First-principles data

a (0 1 0)-oriented Pt31PdS32 surface in Immm was studied in r2SCAN, where its surface formation energy equals 1.10 J m⁻². a (11-20)-oriented In2ZnGeO6 surface in R3 was studied in r2SCAN, where its surface formation energy equals 1.36 J m⁻². Within r2SCAN, GaNi27Si26 in Pm-3m is found to have a mean atomic volume of 11.0 Å³/atom. Co7Mn2Er3 in R-3m was studied in r2SCAN, where its shear modulus of elasticity equals 36 GPa and its tensile modulus equals 99 GPa. CuCdAlTe3 in C2221 was studied in r2SCAN, without spin-orbit coupling, over all directions, where its me* equals 0.13 m_0. Within r2SCAN, interstitial Ga in Ni2Pt3 in P-1 (remark: with one Ni atom pushed out of its site, with the framework broken) is found to have a Ga binding energy (one added atom) of -1.34 eV. Within r2SCAN, Al3O3N in R-3m is found to have a crystal density of 3.74 g/cc, a decomposition energy (negative if stable) of 58 meV atom⁻¹ and an atomisation energy per atom of 6.21 eV per atom. In the lab, Al3O3N (cubic, Fd-3m) shows a density of 3.78 g/cm³ (calculated from lattice parameter). Within r2SCAN, monoclinic Sc2O3 is found to have a crystal density of 4.14 g/cc, a decomposition energy (negative if stable) of 66 meV atom⁻¹ and an atomisation energy per atom of 7.11 eV per atom. Measurements on Sc2O3 (C2/m) find a density of 4.163 g/cm³ (monoclinic). Measurements on Sc2O3 (Ia-3) find a cohesive energy of 7.07 eV per atom (heats of formation). Within r2SCAN+rVV10, In6Sc9CTe18 in Cm (non-spin-polarized) is found to have a mean atomic volume of 29.7 Å³/atom. Within r2SCAN, a (2 2 1)-oriented Cu3Au-type SnPt3 surface is found to have a surface formation energy of 1.51 J m⁻². Within r2SCAN, Ti9C4O2 in P-3c1 (remark: the magnetic order is undecided) is found to have a net magnetization of 0.05 μB/atom. RuMn2Ba3O9 in R3m was studied in HSE06, where its calculated minimum direct band gap equals 1.86 eV and its calculated electronic band gap Eg with SOC included equals 1.81 eV. W5Si3 in I4/mcm was studied in r2SCAN, where its average formation energy E_f for a vacancy set equals 0.73 eV. PbSrLi2O4 in I-42m was studied in r2SCAN, where its shear modulus of elasticity equals 33 GPa and its tensile modulus equals 86 GPa. Within r2SCAN, ZnAgSr2 in Amm2 is found to have a crystal density of 4.58 g/cc, a decomposition energy (negative if stable) of 3 meV atom⁻¹, an atomisation energy per atom of 2.22 eV per atom and a density of states at the Fermi energy of 0.67 per eV per atom. Within r2SCAN, against HSE06's band edges, a hydrogen interstitial in In2ZnAg2S5 in Cm is found to have a formation energy of H_i⁺ at the VBM of 0.30 eV. A fluorine interstitial in Ga3Ca2 in Fdd2 was studied in r2SCAN, where its F binding energy (one added atom) equals 4.45 eV, its ΔV_rel(F_i) equals 11.2 Å3 and its total magnetic moment of the cell with one extra F atom relative to the pristine cell equals 0.00 Bohr magnetons. Within DD-r2SCANH with spin-orbit coupling, Mo2Ba3O9 in R-3c is found to have a DD-r²SCANH direct–fundamental gap difference Eg,dir − Eg of 0.03 eV. a (1 0 0)-oriented rock-salt PbSe surface in Fm-3m was studied in r2SCAN+rVV10, where its CBM depth below vacuum (semi-local functional) equals 3.85 eV and its semilocal IP equals 4.43 eV. Measurements on PbSe (Fm-3m) find an electron affinity of 4.2 eV. a (21-31)-oriented OsTi3Zr2 surface in R-3m was studied in r2SCAN, where its work function φ equals 3.34 eV. Within r2SCAN, ZnCd2S3 in Imm2 is found to have a mean atomic volume of 23.2 Å³/atom. 2H-CuAlO2 in P63/mmc was studied in the study of doping limits (r2SCAN, against HSE06's band edges), where its n-type doping limit below the conduction band minimum equals 1.274 eV and its p-type doping limit relative to the valence band maximum equals -1.50 eV. a (2 0 1)-oriented Ta2Zr2C3 surface in C2/m was studied in r2SCAN, where its surface formation energy equals 2.48 J m⁻². VIn8Bi8Sr7Ba8O48 in P1 was studied in PBEsol, where its mean atomic volume equals 14.8 Å³/atom.